DFT results

1. BiSb<sub>5</sub>Se<sub>6</sub>Te<sub>3</sub> [Cm, No. 8], two-dimensional (2D) nanosheet, 2 layers thick: HSE06+D3(BJ) ionization potential 5.6 eV